DFT results

Calculations on phenylphosphonic acid adsorbed on amorphous SiO2 surface with an OH density of 4.1 nm⁻² (in-plane cell area 1.45 nm²) with optB88-vdW//r²SCAN+rVV10 (remark: not checked against measurements; one patch of a glass that a learned potential made; the slab has a lower form) yield a molecular adsorption energy (negative if bound) of -1.89 eV.
With optB88-vdW//r²SCAN+rVV10, we obtain for tricarbonyl(trimethylenemethane)ruthenium adsorbed on a full inhibitor layer of (dimethylamino)trimethylsilane (bound by SiMe3(NMe2) → SiC5H14N* + ½ H2; 2.0 per nm²), less one molecule per cell, on bare W(110) surface (in-plane cell area 1.48 nm²) (remark: not checked against measurements) a molecular adsorption energy (negative if bound) of -4.59 eV.
Calculations on tetrakis(dimethylamido)hafnium adsorbed on a full inhibitor layer of trimethylamine (bound by NMe3 → C3H8N* + ½ H2; 3.2 per nm²), less one molecule per cell, on bare Ru(0001) (1.57 nm² cell) with optB88-vdW//r²SCAN+rVV10 (remark: not checked against measurements) yield a molecular adsorption energy (negative if bound) of -1.18 eV.
Calculations on methoxo(methyl)bis(methylcyclopentadienyl)hafnium adsorbed on a full inhibitor layer of acetylacetone (enol) (bound by Hacac + NH2* → C5H7O2* + NH3; 3.4 per nm²), less one molecule per cell, on NH2/NH-terminated amorphous Si3N4 (4.3 NH2/nm², 4.3 NH/nm²) (in-plane cell area 1.16 nm²) with HSE06-D3(BJ)//r²SCAN+rVV10 (remark: not checked against measurements; one patch of a glass that a learned potential made; the slab has a lower form) yield a molecular adsorption energy (negative if bound) of -0.94 eV.